Calculated properties

formula	system	theory	remark	adsorption energy (negative if bound) [eV]
OH adsorbed on dried amorphous SiO2, with strained, exposed Si and 1.4 free OH per nm²	0.69 intact molecules per nm²	HSE06-D3//r²SCAN+rVV10	the same calculation in r2SCAN+rVV10 missed its lab check; one small patch, and a learned potential made the glass; the surface is metastable, as it has a lower form	-1.66